Calculated properties

a mean-field microkinetic model on rev-vdW-DF2 (worse than guessing on published processes) predicts that the Rh(C$_2$H$_4$)$_2$(acac)/O$_2$/H$_2$ ABC-type thermal ALD process for Rh on Rh(111) (doses: 10 Pa for 2 s then 100 Pa for 10 s then 100 Pa for 10 s, with 5 s purges, acac: acetylacetonate) (remark: this model missed its lab check; the model has no sink for the precursor's carbon, so any that stays limits growth; no sign that the precursor is stable; the precursor may go on decomposing, so the real window may end far lower; the film may be impure) has an upper edge of the ALD window within the scanned range of 50 to 400 °C of 400 °C.